First-principles data

* Zn₃Pt₄ScSr₂ (space group P4̄m2, No. 115), neutral Zn-on-Sc antisite defect (Zn_{Sc}), 40-atom cell: r²SCAN mean outward NN displacement Δr around the defect -0.042 Å, maximum host-atom displacement 0.073 Å
* Ni6SbTe2 (space group I4mm), Br substituting for Te (8-fold site), 1 in 8: N12 (remark: doubtful: it includes the strain energy of another functional's geometry) substitution energy 1.72 eV
* TiCdCs₂O₄ (space group I4̄, No. 82): r²SCAN median optical excitation energy 8.362 eV
* LaB8 (space group P6/mmm): r²SCAN calculated E_g 0.00 eV
* Ga3Al2As3Sb2 (space group C2), Ge substituting for As (next to 4 Al), 1 in 9: MS0 (remark: doubtful: it includes the strain energy of another functional's geometry) substitution energy 1.70 eV
* SnZnRh (space group F4̄3m, No. 216): GGA-PBEsol density of states within about 0.4 eV of the Fermi energy 0.459 states/eV per atom
* La4SnSe3 (space group I4/mmm), (100) surface, 9.2 Å film: HISS (remark: doubtful: it includes the strain energy of another functional's geometry) surface energy 0.53 J m⁻²
* CuSO3 (space group C2/m): r2SCAN+D4 largest local spin magnetic moment μ_spin 0.616 Bohr magnetons